Computed values

formula & symmetry & theory & remark & energy of formation [eV per atom] & measured \\
\hline
Sn2Te5 & C2/m & SCAN & doubtful: it includes the strain energy of another functional's geometry & -0.07 & - \\
NbNi & P4/mmm & PBEsol & - & -0.17 & NbNi (phase not stated): formation enthalpy = -45.2 kJ/mol \\
Ir3Rh2CoSr3Ge6 & F222 & PBEsol & - & -0.67 & - \\
ordered Ba0.5Sr0.5Al2O4 & P1 & PBEsol & - & -3.11 & - \\